Simulation summary

| formula | space group | system | functional | remark | result |
|---|---|---|---|---|---|
| TiTaAl₆ | Cmmm, No. 65 | (001) in-plane biaxial strain of +1.5% | PBE | - | electronic DOS in a window of about ±0.2 eV centered on the Fermi energy 0.286 states/eV per atom |
| Zn5HgSe6 | P3m1 | - | SevenNet-0 (machine-learned potential) | without LO-TO splitting | top zone-centre optical mode 207 cm-1 |
| Pd4Se | P-421c | - | PBEsol | - | formation energy per atom -0.17 eV atom⁻¹ |
| LiBiHf₂O₆ | P4/mmm, No. 123 | - | r2SCAN | - | volume 13.5 Å³/atom |